{"formula": "surface step HCOOH* + I* → HCOO* + HI* on an Mo(110) slab carrying 5.3 preadsorbed I atoms per nm²", "case": "in-plane cell area 1.12 nm²", "xc": "r²SCAN+rVV10//rev-vdW-DF2", "remark": "the same calculation in rev-vdW-DF2 missed its lab check on clean surfaces' barriers; the layer rearranges into a higher form than its reference, and a lower one may exist", "activation barrier from the separately adsorbed reactants [eV]": 1.65, "reverse activation barrier from the separately adsorbed products [eV]": 0.80, "energy of the transition state less that on the clean surface, both relative to the gas [eV]": 2.03}
{"formula": "reaction Rh(EtCp)(cod)* + H* → Rh(cod)* + EtCpH* on Rh(111) precovered with 10.2 H per nm²", "case": "1.57 nm² cell, EtCpH: 1-ethylcyclopentadiene, cod: 1,5-cyclooctadiene", "xc": "RPBE//rev-vdW-DF2", "remark": "the barrier may be too high, as the path starts above the reactants' lowest state; the path may rise further; a lower path may have been missed; only an estimate, as no saddle converged", "activation barrier from the separately adsorbed reactants [eV]": 1.37}